compound	case	functional	remark	Ga 2p3/2 BE shift from the substrate signal [eV]	Ga 2p3/2 core-level shift excluding final-state screening, relative to the same line of the substrate [eV]	Ga 2p3/2 final-state shift vs. the substrate line [eV]
clean GaAs(110)	surface Ga atom (bonded to 3 As, and to O of the adsorbate; 0.4 Å below the adsorbate-free surface's top heavy atom) beside intact adsorbed hexafluoroacetylacetone (enol), adsorbed at a surface density of 0.74 × 10¹⁴ per cm²	r²SCAN ΔSCF on r²SCAN+rVV10 geometries	its lab check passed, but had no case like this	0.02	-0.39	0.41